r²SCAN run on Ir4Pt (space group No. 87) finished: elastic constant (C11) = 594 GPa, elastic constant (C12) = 223 GPa, elastic constant (C13) = 248 GPa, elastic constant (C33) = 573 GPa, elastic constant (C44) = 233 GPa, elastic constant (C66) = 205 GPa
r2SCAN+rVV10 run on Sr4Se3S (space group P2/c) finished: electron density of states mass = 0.97 m_e, effective density of conduction states at 300 K = 2.4e+19 per cm³, distance to the next conduction band = 0.00 eV, hole mass = 0.87 m_e, hole density of states mass = 1.4 m_e, effective density of valence states at 300 K = 4.4e+19 per cm³
r²SCAN run on Y3Zn2Ga4 (space group No. 12) finished: electrons per atom (filled shells, Ga 4p) = 2.6, band centre from the Fermi level (filled shells, Ga 4p) = -2.53 eV
r²SCAN run on WFe2Ni6 (space group No. 12) finished: field gradient Vzz (W) = 2.00 ×10²¹ V/m², field gradient's asymmetry (W) = 0.59, field gradient Vzz (Fe) = -1.77 ×10²¹ V/m², field gradient's asymmetry (Fe) = 0.73
r2SCAN+rVV10 run on Tl2HgNpI6 (space group No. 146) finished: sizes of spin moments (with spin-orbit coupling, Np) = 3.01 μB, net spin moment (with spin-orbit coupling) = 2.91 μB per formula unit
r²SCAN run on Zr3Co2NiAl3 (space group No. 189) finished: permittivity at 633 nm (ε1) = 5.6, permittivity at 633 nm (ε2) = 34
r²SCAN run on ScIrAl (space group P-62m) finished: states at Fermi level with spin-orbit coupling = 0.61 per eV per atom, cohesive energy with spin-orbit coupling = 5.65 eV/atom
r2SCAN+rVV10 run on C17H11Cl3N2O3 (space group No. 2) finished: formation energy = -0.19 eV/atom